Calculated properties

Mg3MnTe4 (P-4m2) was studied in r2SCAN+rVV10, where its maximum magnetic moment on an individual atom equals 4.37 μB, its μ0M equals 0.00 T and its energy gain of the FM state over the most stable alternative spin configuration equals -53 meV per magnetic atom. Within HSE06, Mg3NiO4 (Pm-3m, cubic) is found to have a calculated minimum direct band gap of 5.49 eV. Cd4TeS3 (Pmn21, orthorhombic) was studied in r2SCAN+rVV10, where its bulk modulus equals 57 GPa. Within r2SCAN with independent particles and HSE06's gap, at long wavelengths, ScGaO3 (P63cm, hexagonal) is found to have a long-wavelength birefringence in the independent-particle approximation of 0.022 and a static refractive index in the independent-particle approximation of 1.96. Within HSE06, on the structure from r2SCAN, of the electrons alone, at long wavelengths, Gd2MgO4 (Pnma, orthorhombic) is found to have a refractive index anisotropy (Δn) of 0.095 and a n of 1.969. The (0001) surface of YNbN2 (P63/mmc) was studied in r2SCAN, where its WF equals 3.45 eV. A (1 1 1)-oriented surface of Mg3SnO (Pm-3m, cubic) was studied in r2SCAN, where its surface formation energy equals 0.80 J m⁻². Within r2SCAN+DMFT at 600 K with a fixed double counting, WCo3 (P-6m2, hexagonal) is found to have a DMFT-calculated visible light transmission (VLT) through a 10 nm metal layer of 15 %, a calculated paramagnetic-state gap in the dynamical mean-field theory calculation of optical properties of 0.0 eV, an optical spectral weight ratio SW_DMFT/SW_band (0.5 eV cutoff) of 86 %, a DMFT absorption coefficient at 5000 nm of 37.0 per μm, a 5000 nm optical reflectivity within DMFT of 88 % and a solar-weighted absorptance of a smooth, flat surface from dynamical mean-field theory of 29.1 %. Within r2SCAN+U, TbCrO4 (I41/a) (remark: 4f moments left out; the magnetic order is undecided) is found to have a total magnetic moment per atom of 0.00 μB per atom. MnPt3 (I4/mmm, tetragonal) was studied in r2SCAN, where its width of the spectral range with hyperbolic behavior equals 0.00 eV, its C* value in CIELAB colour space equals 2, its CIE L* equals 84, its red–green coordinate a* equals -2, its colour coordinate b* equals -1 and its minimum plasma energy over polarizations equals 3.71 eV. Within HSE06 with spin-orbit coupling where it matters, at 300 K, GaSiTe (R-3m, rhombohedral) is found to have a density of states effective mass of holes calculated with the HSE06 hybrid functional of 0.34 m_e. Within r2SCAN, a (2 1 1)-oriented surface of Ta2Ga (I4/mcm, tetragonal) is found to have a surface formation energy of 2.56 J m⁻². Sr4SeS3 (C2/m, monoclinic) was studied in r2SCAN's bands fitted to HSE06's (with spin-orbit coupling), where its band gap used in the calculation (HSE06 with spin-orbit coupling) equals 3.20 eV. Within r2SCAN, eta carbide (Fe2C) is found to have a bulk modulus of 236 GPa. Na4IrO4 (I4/m, tetragonal) was studied in r2SCAN, where its phonon mean free path at 50% cumulative lattice thermal conductivity at 300 K (BTE, r2SCAN) equals 18.5 nm and its four-phonon (4ph) share of scattering among the phonons responsible for heat transport at 300 K from the Peierls–Boltzmann equation in r2SCAN equals 12.4 %. Within r2SCAN, Ag2CdZn3Ga2S8 (P1, triclinic) is found to have an atomic volume of 21.2 Å³/atom.